First-principles data

vdW-DF-cx run on rhombohedral zirconium oxide Zr₃O (R3̄c), H_O, on 1 of 8 sublattice sites (remark: doubtful: it includes the strain energy of another functional's geometry) finished: substitution energy E_sub = 5.42 eV
GGA-PBEsol run on monoclinic magnesium cadmium zinc oxide Mg₂CdZn₅O₈ (Pm) finished: V/N = 12.4 Å³/atom
HSE12s run on orthorhombic lanthanum cobalt platinum germanide La₂CoPtGe₄(110) (Amm2), 6.1 Å thick finished: computed band gap = 0.00 eV
PBEsol+DMFT run on tetragonal Ru-Ir-Co compound Ru₄Ir₄Co (I4/mmm), neutral V_Ir, 27-atom simulation cell finished: largest lasting magnetic moment of any d shell in the paramagnetic regime = 0.538 μ_B, largest equal-time local magnetic moment of any d shell = 1.614 μ_B
r²SCAN+D3(BJ) run on monoclinic magnesium aluminum sulfide Mg₂Al₂S₅ (C2/m) finished: V/N = 19.6 Å³/atom
r²SCAN+rVV10 run on Mo2As3 (P21/m) (remark: doubtful: it includes the strain energy of another functional's geometry) finished: formation energy from the elements = -0.24 eV atom⁻¹
GGA-PBEsol run on monoclinic silver gallium sulfide Ag₂GaS₃(010) (Cc), 17.9 Å thick finished: density of states N(E) averaged over approximately EF ± 0.2 eV = 0.614 states/eV per atom
r²SCAN run on monoclinic scandium(III) telluride (P2₁/m) finished: computed Eg (direct) = 0.670 eV
OFR2 run on rhombohedral La-Rh-Co-Pt compound La₆Rh₂CoPt (R3), Pd_Rh (next to 1 Co and 6 La), on 1 of 8 sublattice sites finished: density of states N(E) averaged over approximately EF ± 0.4 eV = 0.762 states/eV per atom
r²SCAN-L run on hexagonal Hf-Ag-Zn compound HfAgZn (P6̄2m), neutral Ag_Hf, relative to the pure elements, supercell of 27 atoms (remark: doubtful: it includes the strain energy of another functional's geometry) finished: defect formation enthalpy ΔHf = 0.62 eV
vdW-DF2 run on Hf3Ta3Zr2V (R3) (remark: doubtful: it includes the strain energy of another functional's geometry) finished: mixing enthalpy with respect to P3m1 HfTaZr and P3m1 HfTaV = -26.13 meV/atom
GGA-PBEsol run on Hf2Cr3Si (P63/mmc) finished: density of states N(E) averaged over approximately EF ± 0.4 eV = 0.892 states/eV per atom